With DFT (r2SCAN), we obtain for the PbMg₇Cd₂₄Te₃₂ (110) surface (Fmm2, #42) a specific surface energy of 0.8 J m-2.
With DFT (r2SCAN), we obtain for the Sc₁₆HfCo₂₄Ir₇ (100) surface (C2/m, #12) a specific surface energy of 2.0 J m-2.
With DFT (r2SCAN), we obtain for the Y₂Hf₂N₃ (311̄) surface (C2/m, #12) a specific surface energy of 1.3 J m-2.
With r2SCAN+rVV10, we obtain for the (102) surface of AgCuSnTe3 (P21/m) a specific surface energy of 0.3 J m-2.
Calculations on the Ta₁₁NiSi₂₄ (111̄) surface (C2, #5) (spin polarisation off) with DFT (r2SCAN) yield a specific surface energy of 1.9 J m-2.
With r2SCAN+rVV10, we obtain for the Ag₂HgSiSe₃S (120) surface (Pmn2₁, #31) a specific surface energy of 0.3 J m-2.
Calculations on the NbNi₁₂Ga₃ (112) surface (P4/mmm, #123) with DFT (r2SCAN) yield a specific surface energy of 2.3 J m-2.
Calculations on the Zr₃Cd₃O (311) surface (Fd3̄m, #227) with DFT (r2SCAN) yield a specific surface energy of 1.3 J m-2.